DFT-HSE06 gives O9P2Ti2 in No. 14 (under uniaxial strain of +0.8% in the [010] direction) (remark: doubtful) an average electron effective mass of 5.37 m0.